Computed values

| Compound | System | Method | Remark | F dissociation energy to an interstitial site 3.4 Å into a-Al$_{2}$O$_{3}$, E$_{F}$ at the InAs VBM (positive if bound) [eV] | F binding energy, E$_{F}$ at the center of the InAs band gap, reference interstitial F 3.4 Å into amorphous Al$_{2}$O$_{3}$, positive when bound [eV] | E$_{b}$ (>0 bound) vs. interstitial F at 3.4 Å in a-Al$_{2}$O$_{3}$, E$_{F}$ = E$_{CBM}$(InAs) [eV] |
|---|---|---|---|---|---|---|
| vacancy on an O site with F incorporated, near the interface of Al$_{2}$O$_{3}$ on InAs(001) with In termination | 0.4 Å into the amorphous Al2O3 from interface 1, the upper cation-terminated (001) face of InAs against Al2O3 | HSE06 | one site in one model; includes a wider rearrangement of the stack; a lower structure may be missing; not checked against measurements | 2.01 | 2.01 | 2.01 |